DFT results

- Ta7Mo (space group Cmmm), -2.4% biaxial strain in the (010) plane: optPBE-vdW density of states within about 0.2 eV of the Fermi level 1.221 states/eV per atom, energy relative to the unstrained cell 17.81 meV/atom, mean in-plane stress, positive in tension -6.797 GPa